Computed values

When the gas-phase ligand exchange MoO2I2 + (CH3)2NNH2 → MoO2(CH3N(CH3)NH)I + HI is calculated with ωB97X-D3(BJ), the Mo-N bond length in the first product (bond formed by the reaction) is 2.01 Å, the Mayer bond index for the Mo-N bond formed in the first product is 1.36, the Hirshfeld atomic charge of molybdenum in product 1 is 0.78 e, the H-I bond length in the second product (bond formed by the reaction) is 1.61 Å and the Mayer bond order of the second product's new hydrogen–iodine bond is 0.99.